At the DFT (LDA) level, TiMo(010) in Cmmm (film 4.7 angstroms in thickness) shows a density of states within about 0.2 eV of the Fermi level of 1.137 states/eV per atom.

At the DFT-PBE level, costibite cobalt sulfoantimonide(100) in Pmn21 (film 9.0 angstroms in thickness) shows a density of states within about 0.2 eV of the Fermi level of 0.760 states/eV per atom.

According to AM05, B20 manganese silicide(001) (film 8.9 angstroms in thickness) has a density of states within about 0.2 eV of the Fermi level of 0.601 states/eV per atom, a spin polarisation near the Fermi level of -33.81 % and a largest spin moment on one atom of 2.844 μB.

According to DFT-PBE, a (111) film of CoSi2 (about 9 Å thick, with Ti for the outermost Si) has a density of states within about 0.2 eV of the Fermi level of 0.805 states/eV per atom.

According to DFT (r2SCAN), the (010) surface of W2Mo in Cmmm (9.5 Å film) has a density of states within about 0.2 eV of the Fermi level of 0.951 states/eV per atom.

According to DFT-PBE, PtCuGaAs(11-20) in P3m1 (film 7.6 angstroms in thickness) has a density of states within about 0.2 eV of the Fermi level of 0.409 states/eV per atom.

At the r2SCAN+D3(BJ) level, Cu2Al3(10-11) in R-3m (film 9.8 angstroms in thickness) (remark: doubtful) shows a density of states within about 0.2 eV of the Fermi level of 0.288 states/eV per atom.

According to DFT-PBEsol, L12 Fe3Pd(111) (film 8.6 angstroms in thickness) has a density of states within about 0.2 eV of the Fermi level of 1.225 states/eV per atom, a spin polarisation near the Fermi level of -77.96 % and a largest spin moment on one atom of 2.891 μB.

According to r2SCAN+D3(BJ), In in I4/mmm has a density of states within about 0.2 eV of the Fermi level of 0.417 states/eV per atom and a mean Fermi velocity of 15.93 10⁵ m/s.

At the DFT (LDA) level, a film with its surfaces parallel to the (100) planes of Pt2Ni3 (roughly 8 Å in thickness, corresponding to a {211} face of the cubic parent) shows a density of states within about 0.2 eV of the Fermi level of 1.686 states/eV per atom, a spin polarisation near the Fermi level of -60.85 % and a largest spin moment on one atom of 0.803 μB.

According to optB88-vdW, a 2D slab of 3R-niobium(IV) sulfide in R3m (3-layer) has a density of states within about 0.2 eV of the Fermi level of 0.872 states/eV per atom.

According to DFT-PBE, Si2CGe in P63mc has a density of states within about 0.2 eV of the Fermi level of 0.213 states/eV per atom.

At the DFT-PBE level, the (110) surface of HfTi2N3 in I4/mmm (6.5 Å film) shows a density of states within about 0.2 eV of the Fermi level of 0.373 states/eV per atom.

According to DFT-PBE, NiCu6 in C2/m has a density of states within about 0.2 eV of the Fermi level of 0.434 states/eV per atom.

According to DFT-PBEsol, VMoN2 in P-3m1 has a density of states within about 0.2 eV of the Fermi level of 0.467 states/eV per atom and a mean Fermi velocity of 4.948 10⁵ m/s.

According to DFT-PBE, ordered Zr0.5Hf0.5N(110) in P4/mmm (film 6.8 angstroms in thickness) has a density of states within about 0.2 eV of the Fermi level of 0.341 states/eV per atom.

At the LDA (VWN) level, the (100) surface of PtNiAl2 in Pmn21 (8.3 Å film) shows a density of states within about 0.2 eV of the Fermi level of 0.447 states/eV per atom.

At the DFT-PBEsol level, a film with its surfaces parallel to the (001) planes of thorium monoantimonide (ThSb) (approximately 13 Å thick, with Bi on the outermost Sb sites) shows a density of states within about 0.2 eV of the Fermi level of 0.777 states/eV per atom.

At the DFT-PBE level, β-zirconium monosilicide(010) (film 4.9 angstroms in thickness) shows a density of states within about 0.2 eV of the Fermi level of 0.506 states/eV per atom.

At the optB86b-vdW level, tantalum(IV) selenide (TaSe2) in P63/mmc shows a density of states within about 0.2 eV of the Fermi level of 0.798 states/eV per atom.

At the DFT-PBEsol level, the (110) surface of SrZn2N2 in P2/m (10.2 Å film) shows a density of states within about 0.2 eV of the Fermi level of 0.086 states/eV per atom.

At the DFT-PBE level, ordered Hf0.5Ti0.5Si(010) in Pmc21 (film 10.3 angstroms in thickness) shows a density of states within about 0.2 eV of the Fermi level of 0.711 states/eV per atom.

At the DFT-PBEsol level, Ta2RuCo(110) in P4/mmm (film 6.4 angstroms in thickness) (remark: not the ground state) shows a density of states within about 0.2 eV of the Fermi level of 0.820 states/eV per atom, a spin polarisation near the Fermi level of -18.40 % and a largest spin moment on one atom of 0.995 μB.

According to DFT (r2SCAN), the (110) surface of TiNbGe4 in F222 (4.3 Å film) has a density of states within about 0.2 eV of the Fermi level of 0.514 states/eV per atom.